First-principles data

According to transition-state theory on r2SCAN+rVV10 (no better than guessing on published processes), the initial uptake of RuO4 after the inhibitor CF3COOH (100 Pa; a full layer wherever it stays) on uncovered TiN(100) compared with amorphous SiO2 having an OH density of 4.1 nm⁻² (partial pressure of the precursor: 10 Pa) (remark: this method missed its lab check on sticking probabilities; first steps on ideal surfaces, not a film's selectivity; one patch of a glass that a learned potential made; the limits are for a further step that takes 1 s or no time; the slab has a lower form; this approach missed its lab check on selectivity; uptake on TiN(100) is rough) has a lower-bound estimate of the decadic logarithm of the uptake-rate ratio of TiN(100) to SiO2 at 150 °C of -7.0, a lower-bound estimate of the decadic logarithm of the uptake-rate ratio of TiN(100) to SiO2 at 250 °C of -5.7, an upper bound on log10(r_TiN(100)/r_SiO2) at 150 °C of 5.1 and an upper bound on log10(r_TiN(100)/r_SiO2) at 250 °C of 6.4.